First-principles data

Within HSE06 hybrid DFT, La2CuO4 [Cmce] is found to have a calculated band gap of 0.00 eV.